Calculated properties

compound; symmetry; system; method; remark; result
TaHfS₂Se₂; P3m1; -; PBE+D3(BJ); -; mean density of states in a window of roughly ±0.2 eV centred on E_F 0.380 states/eV per atom
GaInSc₂O₆; R3; +1% biaxial strain in the (11-20) plane; HSE06+D3(BJ)-ATM; -; calculated smallest direct gap 5.490 eV
ordered Hf₀.₂₅Ti₀.₇₅O₂; C222; -; LDA; -; first-shell Ti bond distance (max.) 2.033 Å
NiCl₂; -; two-dimensional structure; PBEsol; -; electron affinity 5.36 eV
KBiO2; R-3m; at 5 GPa; PBEsol+D3; -; calculated bandgap 0.86 eV
MoTiCN; R3m; -; LDA; -; "mean density of states in a window of roughly ±0.2 eV centred on E_F 0.381 states/eV per atom; average v_F 5.368 10⁵ m/s"
CdEu₃O₄; Pm3̄m; -; PBE; -; "mean density of states in a window of roughly ±0.2 eV centred on E_F 0.958 states/eV per atom; degree of spin polarisation around E_F 92.60 %; Voigt–Reuss–Hill shear modulus 48.82 GPa; Hill-averaged Young's modulus 125.0 GPa; single-crystal elastic constant C11 169.7 GPa; single-crystal elastic constant C12 57.66 GPa"
VSc₃KP₄; P4̄3m; -2.4% biaxial strain in the (001) plane; PBEsol; -; "mean density of states in a window of roughly ±0.2 eV centred on E_F 1.048 states/eV per atom; strain energy per atom 5.525 meV per atom; mean in-plane normal stress in the tension-positive convention -1.456 GPa"
HgCdAsI; R3m; +2.25% biaxial strain in the (11-20) plane, other dimensions held; PBE; -; "average nearest-neighbor distance 2.721 Å; shortest I nearest-neighbour distance 3.075 Å; first-shell I bond distance (max.) 3.419 Å"
AlGaSbAs; R3m; -; PBEsol+D3; doubtful; electron band mass 0.10 m_0
ordered In₀.₅Sc₀.₅N; P3m1; -; LDA; -; incompressibility 148 GPa
hcp Au; -; -; optB88-vdW; without LO-TO splitting; highest optical phonon frequency at Γ 136 cm^-1
ZrRu3C; Pm-3m; at 4 GPa; PBE; -; V/N 13.6 Å3/atom
YCs₂AsSe; P6̄m2; +1% biaxial strain in the (0001) plane; LDA; -; strain along the (0001) plane normal -0.641 %
HfZrCN; Cm; +1.6% uniaxial strain along [100], other dimensions held; LDA; -; "average nearest-neighbor distance 2.273 Å; shortest C nearest-neighbour distance 2.250 Å; first-shell C bond distance (max.) 2.299 Å"
VScSr₂O₆; P2₁/c; -; PBE+U; -; formation energy per atom -3.23 eV atom⁻¹
HfTaVC3; C2/c; -; WC; -; mean density of states in a window of roughly ±0.4 eV centred on E_F 0.421 states/eV per atom
ordered Ga₀.₅Al₀.₅Sb; Pmn2₁; -; PBE+D3; -; calculated bandgap 0.50 eV
Ge₂SbScTe₅; P3m1; -1% uniaxial strain along [1-100]; HSE06; -; calculated smallest direct gap 0.629 eV
TaSbO₅; I4mm; at 5 GPa; r²SCAN; -; calculated bandgap 2.69 eV
MoW₂TaSe₈; P6̄m2; -; rSCAN; -; mean density of states in a window of roughly ±0.4 eV centred on E_F 0.190 states/eV per atom
AlGa₇P₆Sb₂; Pm; -; PBEsol; -; formation energy per atom -0.28 eV atom⁻¹
Hg₃CdS₃Se; Amm2; -; PBE+D3(BJ); -; calculated bandgap 0.00 eV
NiPdPtCo₃; Pmm2; -; PBEsol; -; V/N 12.1 Å3/atom
Nb₂FeYO₈; P2/c; -; r²SCAN; -; maximum atom-resolved spin moment 4.150 μ_B
RuW; P4/mmm; -; PET-OMat-S (machine-learned potential); -; lowest zone-center optical phonon frequency (negative if imaginary) 136.1 cm^-1
P2O5; Fdd2; -; BLYP; -; electron band mass 0.56 m_0
ordered Ge₀.₆₂₅Si₀.₃₇₅; Cm; +3% biaxial strain in the (001) plane; r²SCAN; -; "first-shell Si bond distance (max.) 2.459 Å; strain along the (001) plane normal -1.661 %"
IrCo₂; I4/mmm; -; MACE-MPA-0 (machine-learned potential); not the ground state; V/N 12.3 Å3/atom
FeCoPdRh; Pmmm; on the lattice of FeCoPdNi; PBEsol; -; calculated bandgap 0.00 eV
Co₄WNb; P6̄m2; +3.6% shear strain between [0001] and [1-100]; r²SCAN; doubtful; shortest W nearest-neighbour distance 2.650 Å
NiO; -; two-dimensional structure, on the lattice of SnO; LDA+U; -; magnetic moment 0.70 μ_B/atom